DFT results

DFT-LDA gives perovskite-type SrTiO3 in which lanthanum replaces 1 of the strontium atoms and aluminum replaces 1 of the titanium atoms in 4 formula units (lowest arrangement found, (111) film at 0% biaxial strain, space group P1, pseudocubic axes a ≤ b ≤ c) (remark: the same calculation in r2SCAN+rVV10 missed its lab check; functionals disagree on how polar it is; for one orientation of the dopants; the cell is polar, so this may be a frozen ferroelectric's response; r2SCAN+rVV10 missed a lab check of how strain shifts anatase's soft mode; omits the quantum motion that keeps real SrTiO3 non-polar) an a-axis soft-mode frequency of 94 cm^-1, a wavenumber of the soft transverse optical phonon polarised along b of 40 cm^-1, a soft-mode frequency ωs in the c direction of 175 cm^-1, a ratio of the soft-mode dielectric strength to the ionic permittivity along a of 0.18, a soft-mode fraction of the ionic dielectric constant along b of 0.16 and a fraction of the c-axis ionic permittivity due to the soft mode of 0.43.
DFT-LDA gives Nd-doped rutile TiO2 with 1 Nd replacing Ti and 1 interstitial H per 8 formula units (lowest-energy configuration found, relaxed to zero stress, space group P1, parent rutile axes with a ≤ b) (remark: the same calculation in r2SCAN+rVV10 missed its lab check; the rutile cell is partly reconstructed; the cell is polar, so this may be a frozen ferroelectric's response; undoped rutile TiO2 comes out much too soft) an a-axis soft-mode frequency of 217 cm^-1, a wavenumber of the soft transverse optical phonon polarised along b of 58 cm^-1, a soft-mode frequency ωs in the c direction of 116 cm^-1, a ratio of the soft-mode dielectric strength to the ionic permittivity along a of 0.46, a soft-mode fraction of the ionic dielectric constant along b of 0.11 and a fraction of the c-axis ionic permittivity due to the soft mode of 0.33.
r²SCAN+rVV10 gives perovskite-type SrTiO3 in which hafnium replaces 1 of the titanium atoms in 4 formula units ((110)-oriented film under -2% biaxial strain, space group P1, pseudocubic setting with a ≤ b) (remark: this method missed its lab check; for one orientation of the dopants; the cell is polar, so this may be a frozen ferroelectric's response; r2SCAN+rVV10 missed a lab check of how strain shifts anatase's soft mode; omits the quantum motion that keeps real SrTiO3 non-polar) an a-axis soft-mode frequency of 133 cm^-1, a wavenumber of the soft transverse optical phonon polarised along b of 125 cm^-1, a soft-mode frequency ωs in the c direction of 68 cm^-1, a ratio of the soft-mode dielectric strength to the ionic permittivity along a of 0.11, a soft-mode fraction of the ionic dielectric constant along b of 0.10 and a fraction of the c-axis ionic permittivity due to the soft mode of 0.87.
DFT-LDA predicts that rutile TiO2 ((111) film strained 25% of the way to the lattice of MoO2, space group C2/c, the ideal rutile cell's axes a ≤ b) (remark: the same calculation in r2SCAN+rVV10 missed its lab check; r2SCAN+rVV10 missed a lab check of how strain shifts anatase's soft mode; undoped rutile TiO2 comes out much too soft) has an a-axis soft-mode frequency of 100 cm^-1, a wavenumber of the soft transverse optical phonon polarised along b of 100 cm^-1, a soft-mode frequency ωs in the c direction of 86 cm^-1, a ratio of the soft-mode dielectric strength to the ionic permittivity along a of 0.21, a soft-mode fraction of the ionic dielectric constant along b of 0.21 and a fraction of the c-axis ionic permittivity due to the soft mode of 0.42.
DFT (PBEsol) gives perovskite CaTiO3 with 1 Zr for Ti in 8 formula units (stress-free, space group P1, pseudocubic axes a ≤ b ≤ c) (remark: the same calculation in r2SCAN+rVV10 missed its lab check; the cell is polar, so this may be a frozen ferroelectric's response) an a-axis soft-mode frequency of 84 cm^-1, a wavenumber of the soft transverse optical phonon polarised along b of 84 cm^-1, a soft-mode frequency ωs in the c direction of 79 cm^-1, a ratio of the soft-mode dielectric strength to the ionic permittivity along a of 0.33, a soft-mode fraction of the ionic dielectric constant along b of 0.33 and a fraction of the c-axis ionic permittivity due to the soft mode of 0.41.
r²SCAN+rVV10 gives a (110) superlattice of rutile TiO2 and ZrO2 (1 and 1 cation planes in turn, stress-free, space group Pc, the ideal rutile cell's axes a ≤ b) (remark: this method missed its lab check; the cell is polar, so this may be a frozen ferroelectric's response; undoped rutile TiO2 comes out much too soft) an a-axis soft-mode frequency of 177 cm^-1, a wavenumber of the soft transverse optical phonon polarised along b of 177 cm^-1, a soft-mode frequency ωs in the c direction of 38 cm^-1, a ratio of the soft-mode dielectric strength to the ionic permittivity along a of 0.46, a soft-mode fraction of the ionic dielectric constant along b of 0.46 and a fraction of the c-axis ionic permittivity due to the soft mode of 0.11.
DFT (PBEsol) predicts that rutile TiO2 ((001) film at -0.5% biaxial strain, space group P42/mnm, the ideal rutile cell's axes a ≤ b) (remark: the same calculation in r2SCAN+rVV10 missed its lab check; its symmetry isn't settled; r2SCAN+rVV10 missed a lab check of how strain shifts anatase's soft mode; undoped rutile TiO2 comes out much too soft) has an a-axis soft-mode frequency of 98 cm^-1, a wavenumber of the soft transverse optical phonon polarised along b of 98 cm^-1, a soft-mode frequency ωs in the c direction of 71 cm^-1, a ratio of the soft-mode dielectric strength to the ionic permittivity along a of 0.99, a soft-mode fraction of the ionic dielectric constant along b of 0.99 and a fraction of the c-axis ionic permittivity due to the soft mode of 1.
r²SCAN+rVV10 gives TiO2:Al (rutile, 2 Al_Ti + 1 V_O in 16 f.u.) (lowest arrangement found, (100) film at 0% biaxial strain, space group Fmm2, the ideal rutile cell's axes) (remark: this method missed its lab check; functionals give different space groups; the cell is polar, so this may be a frozen ferroelectric's response; r2SCAN+rVV10 missed a lab check of how strain shifts anatase's soft mode; undoped rutile TiO2 comes out much too soft) an a-axis soft-mode frequency of 80 cm^-1, a wavenumber of the soft transverse optical phonon polarised along b of 80 cm^-1, a soft-mode frequency ωs in the c direction of 34 cm^-1, a ratio of the soft-mode dielectric strength to the ionic permittivity along a of 0.47, a soft-mode fraction of the ionic dielectric constant along b of 0.47 and a fraction of the c-axis ionic permittivity due to the soft mode of 0.84.
DFT (PBEsol) predicts that TiO2 (anatase, 16 f.u.) with Ca on 1 of the Ti sites and 2 H in interstitial positions (most stable arrangement identified, C2 cell fully relaxed at 0 GPa, ideal anatase axis convention with a ≤ b) (remark: the same calculation in r2SCAN+rVV10 missed its lab check) has an a-axis soft-mode frequency of 251 cm^-1, a wavenumber of the soft transverse optical phonon polarised along b of 251 cm^-1, a soft-mode frequency ωs in the c direction of 300 cm^-1, a ratio of the soft-mode dielectric strength to the ionic permittivity along a of 0.14, a soft-mode fraction of the ionic dielectric constant along b of 0.14 and a fraction of the c-axis ionic permittivity due to the soft mode of 0.20.
DFT (PBEsol) gives rutile TiO2 with 2 Lu for Ti and 1 O vacancy in 8 formula units (lowest arrangement found, stress-free, space group Imm2, the ideal rutile cell's axes a ≤ b) (remark: the same calculation in r2SCAN+rVV10 missed its lab check; undoped rutile TiO2 comes out much too soft) an a-axis soft-mode frequency of 216 cm^-1, a wavenumber of the soft transverse optical phonon polarised along b of 216 cm^-1, a soft-mode frequency ωs in the c direction of 125 cm^-1, a ratio of the soft-mode dielectric strength to the ionic permittivity along a of 0.27, a soft-mode fraction of the ionic dielectric constant along b of 0.27 and a fraction of the c-axis ionic permittivity due to the soft mode of 0.15.
r²SCAN+rVV10 predicts that a (110)-oriented rock-salt MgO/CaO superlattice (alternating 1 and 1 cation layers, zero stress, space group P4/mmm, pseudocubic axes with a ≤ b) (remark: this method missed its lab check) has an a-axis soft-mode frequency of 131 cm^-1, a wavenumber of the soft transverse optical phonon polarised along b of 131 cm^-1, a soft-mode frequency ωs in the c direction of 112 cm^-1, a ratio of the soft-mode dielectric strength to the ionic permittivity along a of 0.93, a soft-mode fraction of the ionic dielectric constant along b of 0.93 and a fraction of the c-axis ionic permittivity due to the soft mode of 0.96.
DFT (PBEsol) predicts that TiO2:Ca (rutile, 1 Ca_Ti + 1 V_O in 12 f.u.) (lowest-energy configuration found, relaxed to zero stress, space group P1, parent rutile axes with a ≤ b) (remark: the same calculation in r2SCAN+rVV10 missed its lab check; the rutile cell is partly reconstructed; the rutile cell can't hold a distortion that may lower it; functionals disagree on whether it's polar; the cell is polar, so this may be a frozen ferroelectric's response; undoped rutile TiO2 comes out much too soft) has an a-axis soft-mode frequency of 46 cm^-1, a wavenumber of the soft transverse optical phonon polarised along b of 39 cm^-1, a soft-mode frequency ωs in the c direction of 39 cm^-1, a ratio of the soft-mode dielectric strength to the ionic permittivity along a of 0.14, a soft-mode fraction of the ionic dielectric constant along b of 0.19 and a fraction of the c-axis ionic permittivity due to the soft mode of 0.45.
r²SCAN+rVV10 predicts that CaHfO3 perovskite (epitaxial (001) film, +3% in-plane biaxial strain, P21/m symmetry, axes apc ≤ bpc) (remark: this method missed its lab check; r2SCAN+rVV10 missed a lab check of how strain shifts anatase's soft mode) has an a-axis soft-mode frequency of 101 cm^-1, a wavenumber of the soft transverse optical phonon polarised along b of 69 cm^-1, a soft-mode frequency ωs in the c direction of 163 cm^-1, a ratio of the soft-mode dielectric strength to the ionic permittivity along a of 0.35, a soft-mode fraction of the ionic dielectric constant along b of 0.66 and a fraction of the c-axis ionic permittivity due to the soft mode of 0.14.
DFT (PBEsol) predicts that Ruddlesden-Popper Ba2HfO4 ((001) film at 0% biaxial strain, space group I4/mmm, the ideal Ruddlesden-Popper cell's axes a ≤ b) (remark: the same calculation in r2SCAN+rVV10 missed its lab check; r2SCAN+rVV10 missed a lab check of how strain shifts anatase's soft mode) has an a-axis soft-mode frequency of 94 cm^-1, a wavenumber of the soft transverse optical phonon polarised along b of 94 cm^-1, a soft-mode frequency ωs in the c direction of 138 cm^-1, a ratio of the soft-mode dielectric strength to the ionic permittivity along a of 0.61, a soft-mode fraction of the ionic dielectric constant along b of 0.61 and a fraction of the c-axis ionic permittivity due to the soft mode of 0.36.
DFT (PBEsol) gives perovskite-type SrTiO3 in which barium replaces 3 of the strontium atoms in 4 formula units (lowest arrangement found, (001) film at +2% biaxial strain, space group Pmm2, pseudocubic axes a ≤ b) (remark: the same calculation in r2SCAN+rVV10 missed its lab check; for one orientation of the dopants; the cell is polar, so this may be a frozen ferroelectric's response; r2SCAN+rVV10 missed a lab check of how strain shifts anatase's soft mode; omits the quantum motion that keeps real SrTiO3 non-polar) an a-axis soft-mode frequency of 146 cm^-1, a wavenumber of the soft transverse optical phonon polarised along b of 146 cm^-1, a soft-mode frequency ωs in the c direction of 126 cm^-1, a ratio of the soft-mode dielectric strength to the ionic permittivity along a of 0.19, a soft-mode fraction of the ionic dielectric constant along b of 0.19 and a fraction of the c-axis ionic permittivity due to the soft mode of 0.20.
r²SCAN+rVV10 gives SrCeO3 perovskite (space group 62 (Pnma), zero applied stress, pseudo-cubic basis with c ≥ b ≥ a) (remark: this method missed its lab check) an a-axis soft-mode frequency of 76 cm^-1, a wavenumber of the soft transverse optical phonon polarised along b of 185 cm^-1, a soft-mode frequency ωs in the c direction of 185 cm^-1, a ratio of the soft-mode dielectric strength to the ionic permittivity along a of 0.40, a soft-mode fraction of the ionic dielectric constant along b of 0.13 and a fraction of the c-axis ionic permittivity due to the soft mode of 0.13.
DFT-LDA gives perovskite-type CaTiO3 in which hafnium replaces 7 of the titanium atoms in 8 formula units (one quasi-random atomic arrangement, vanishing stress tensor, symmetry P-1, pseudo-cubic axes a, b, c from shortest to longest) (remark: the same calculation in r2SCAN+rVV10 missed its lab check) an a-axis soft-mode frequency of 88 cm^-1, a wavenumber of the soft transverse optical phonon polarised along b of 255 cm^-1, a soft-mode frequency ωs in the c direction of 255 cm^-1, a ratio of the soft-mode dielectric strength to the ionic permittivity along a of 0.23, a soft-mode fraction of the ionic dielectric constant along b of 0.16 and a fraction of the c-axis ionic permittivity due to the soft mode of 0.15.
DFT-LDA gives a rutile-type TiO2–SnO2 superlattice with (100) interfaces (2 and 1 cation planes in turn, stress-free, space group Pnn2, the ideal rutile cell's axes) (remark: the same calculation in r2SCAN+rVV10 missed its lab check; the rutile cell can't hold a distortion that may lower it; functionals disagree on how polar it is; the cell is polar, so this may be a frozen ferroelectric's response; undoped rutile TiO2 comes out much too soft) an a-axis soft-mode frequency of 227 cm^-1, a wavenumber of the soft transverse optical phonon polarised along b of 222 cm^-1, a soft-mode frequency ωs in the c direction of 56 cm^-1, a ratio of the soft-mode dielectric strength to the ionic permittivity along a of 0.58, a soft-mode fraction of the ionic dielectric constant along b of 0.64 and a fraction of the c-axis ionic permittivity due to the soft mode of 0.93.
DFT (PBEsol) gives rutile TiO2 with 2 La for Ti and 1 O vacancy in 8 formula units (lowest arrangement found, (101) film clamped to the lattice of MoO2, space group P1, the ideal rutile cell's axes) (remark: the same calculation in r2SCAN+rVV10 missed its lab check; the rutile cell is probably only metastable; the rutile cell is partly reconstructed; for one orientation of the dopants; r2SCAN+rVV10 missed a lab check of how strain shifts anatase's soft mode; undoped rutile TiO2 comes out much too soft) an a-axis soft-mode frequency of 154 cm^-1, a wavenumber of the soft transverse optical phonon polarised along b of 212 cm^-1, a soft-mode frequency ωs in the c direction of 100 cm^-1, a ratio of the soft-mode dielectric strength to the ionic permittivity along a of 0.16, a soft-mode fraction of the ionic dielectric constant along b of 0.10 and a fraction of the c-axis ionic permittivity due to the soft mode of 0.13.
r²SCAN+rVV10 gives perovskite-type SrTiO3 in which cerium replaces 1 of the titanium atoms in 4 formula units (stress-free, space group P1, pseudocubic axes a ≤ b ≤ c) (remark: this method missed its lab check; the cell is polar, so this may be a frozen ferroelectric's response; omits the quantum motion that keeps real SrTiO3 non-polar) an a-axis soft-mode frequency of 192 cm^-1, a wavenumber of the soft transverse optical phonon polarised along b of 92 cm^-1, a soft-mode frequency ωs in the c direction of 86 cm^-1, a ratio of the soft-mode dielectric strength to the ionic permittivity along a of 0.22, a soft-mode fraction of the ionic dielectric constant along b of 0.12 and a fraction of the c-axis ionic permittivity due to the soft mode of 0.12.
DFT (PBEsol) predicts that a (001)-oriented rock-salt MgO/BeO superlattice (3/1 stacking of cation planes, fully relaxed cell, P21 symmetry, pseudocubic setting a ≤ b) (remark: the same calculation in r2SCAN+rVV10 missed its lab check; functionals give different space groups) has an a-axis soft-mode frequency of 288 cm^-1, a wavenumber of the soft transverse optical phonon polarised along b of 302 cm^-1, a soft-mode frequency ωs in the c direction of 195 cm^-1, a ratio of the soft-mode dielectric strength to the ionic permittivity along a of 0.14, a soft-mode fraction of the ionic dielectric constant along b of 0.13 and a fraction of the c-axis ionic permittivity due to the soft mode of 0.28.
r²SCAN+rVV10 predicts that rutile TiO2 codoped with 1 Al_Ti and 1 F_O per 8 f.u. (most energetically favorable configuration examined, (001) film with 0% biaxial misfit strain, symmetry Cm, ideal rutile parent-cell axes a ≤ b) (remark: this method missed its lab check; r2SCAN+rVV10 missed a lab check of how strain shifts anatase's soft mode; undoped rutile TiO2 comes out much too soft) has an a-axis soft-mode frequency of 99 cm^-1, a wavenumber of the soft transverse optical phonon polarised along b of 99 cm^-1, a soft-mode frequency ωs in the c direction of 119 cm^-1, a ratio of the soft-mode dielectric strength to the ionic permittivity along a of 0.14, a soft-mode fraction of the ionic dielectric constant along b of 0.14 and a fraction of the c-axis ionic permittivity due to the soft mode of 0.64.
DFT-LDA predicts that Be-alloyed rock-salt MgO containing 1 Be in place of Mg per 16 formula units (epitaxial (001) film, 0% in-plane biaxial strain, R3m symmetry, axes apc ≤ bpc) (remark: the same calculation in r2SCAN+rVV10 missed its lab check; r2SCAN+rVV10 missed a lab check of how strain shifts anatase's soft mode) has an a-axis soft-mode frequency of 392 cm^-1, a wavenumber of the soft transverse optical phonon polarised along b of 392 cm^-1, a soft-mode frequency ωs in the c direction of 392 cm^-1, a ratio of the soft-mode dielectric strength to the ionic permittivity along a of 0.13, a soft-mode fraction of the ionic dielectric constant along b of 0.13 and a fraction of the c-axis ionic permittivity due to the soft mode of 0.13.
r²SCAN+rVV10 predicts that perovskite-type SrTiO3 incorporating 1 Ga on the Ti sublattice and 1 H in the interstices per 8 formula units (lowest in energy of the configurations tested, no applied stress, space group Pm, referred to pseudocubic axes a ≤ b ≤ c) (remark: this method missed its lab check; functionals disagree on whether it's polar; the cell is polar, so this may be a frozen ferroelectric's response; its symmetry isn't settled; omits the quantum motion that keeps real SrTiO3 non-polar) has an a-axis soft-mode frequency of 115 cm^-1, a wavenumber of the soft transverse optical phonon polarised along b of 115 cm^-1, a soft-mode frequency ωs in the c direction of 17 cm^-1, a ratio of the soft-mode dielectric strength to the ionic permittivity along a of 0.18, a soft-mode fraction of the ionic dielectric constant along b of 0.26 and a fraction of the c-axis ionic permittivity due to the soft mode of 0.99.